zinc-blende GeSi [F-43m], Na on Si's site by DD-RSH-CAM -> closest sodium–germanium distance, charge state +1 2.66 Å, sodium displacement from the lattice site in the +1 charge state 1.01 Å, closest sodium–germanium distance, charge state 0 2.64 Å, sodium displacement from the lattice site in the 0 charge state 1.08 Å, closest sodium–germanium distance, charge state -2 2.66 Å, sodium displacement from the lattice site in the -2 charge state 1.12 Å